Formula & Symmetry & Functional & Remark & E$_{form}$ [eV/atom] \\
\hline
tetragonal MoIr & P4/mmm & r2SCAN meta-GGA & - & -0.3 \\
tetragonal Sr$_4$PbS$_5$ & I4/mmm & WC & - & -2.0 \\
tetragonal PdAuAgGa & I$\bar{4}$m2 & PET-OMat-S (machine-learned potential) & - & -0.2 \\
cubic Hf$_3$WC$_4$ & Pm$\bar{3}$m & PET-OMAD-S (machine-learned potential) & - & -0.7 \\
VW2 & I4/mmm & HSE06 hybrid DFT & - & -0.1 \\
tetragonal NbRh$_2$Cu & P4/mmm & OFR2 & - & -0.4 \\
tetragonal YPt$_5$Te & P4/mmm & DFT (PBEsol) & - & -0.6 \\
Zr4TiZn & P4/mmm & WC & doubtful: it includes the strain energy of another functional's geometry & 0.0 \\
monoclinic RbTaSI$_4$ & C2 & DFT-LDA & - & -1.2 \\
CoPtSe4 & P2/m & rVV10 & - & -0.3 \\
monoclinic Cu$_3$In$_2$FeS$_6$ & C2 & PET-OMat-S (machine-learned potential) & not the ground state & -0.4 \\
orthorhombic SrAgZn$_2$In & Imm2 & MACE-MPA-0 (machine-learned potential) & - & -0.3 \\
monoclinic Mg$_2$AsP$_3$ & C2 & OFR2 & - & -0.4 \\
CuAlGaO4 & Imma & SOGGA & - & -1.9 \\
hexagonal Zr$_3$CuAl$_3$Ge$_2$ & P$\bar{6}$2m & PET-MAD-S 1.6 (machine-learned potential) & - & -0.6 \\
orthorhombic MoCu & Amm2 & LAK & doubtful: it includes the strain energy of another functional's geometry & 0.3 \\
monoclinic Sb$_3$GaSe$_4$Te$_2$ & Cm & rVV10 & - & -0.2 \\
orthorhombic Ta$_2$AuGa & Cmm2 & rSCAN & - & -0.1 \\
SrGeN2O8 & C2/m & DFT (PBEsol) & - & -0.9 \\
monoclinic V$_4$C$_3$ & C2/m & HSE06 hybrid DFT & doubtful: it includes the strain energy of another functional's geometry & -0.6 \\
cubic Mg$_2$AgSb & Fm$\bar{3}$m & PET-MAD-S 1.6 (machine-learned potential) & - & -0.1 \\
monoclinic HgSb$_2$S$_4$ & C2/m & PET-OMat-S+D3(BJ) (machine-learned potential) & - & -0.3 \\
tetragonal Pd$_2$CuAl$_4$ & P4/mmm & OFR2 & doubtful: it includes the strain energy of another functional's geometry & -0.6 \\
InGaAl4Sb6 (indium gallium aluminum antimonide) & #156 & PBEsol+D3(BJ) & doubtful: it includes the strain energy of another functional's geometry & 0.0 \\
tetragonal In$_4$AlPAs$_4$ & I$\bar{4}$m2 & HSE06 hybrid DFT & doubtful: it includes the strain energy of another functional's geometry & -0.4 \\
cubic Tl$_4$As$_3$Bi & P$\bar{4}$3m & DFT (PBEsol) & - & 0.2 \\
hexagonal CaHgO$_2$ & P6$_3$/mmc & HSE06 hybrid DFT & - & -1.8 \\
monoclinic Ag$_4$Cd$_2$Si$_2$SeS$_7$ & Pm & MS-PBEl & doubtful: it includes the strain energy of another functional's geometry & -0.4 \\
trigonal Hf$_3$ZrS$_5$Te$_3$ & P3m1 & rVV10 & - & -1.3 \\
rhombohedral Hf$_2$TiSe$_6$ & R$\bar{3}$ & MS-B86bl & doubtful: it includes the strain energy of another functional's geometry & -1.2 \\
orthorhombic Hg$_3$SeTe$_2$ & Pmm2 & DFT (PBEsol) & - & -0.2 \\
Ti2W2CN3 & Pmm2 & PET-OMAD-S (machine-learned potential) & - & -0.7 \\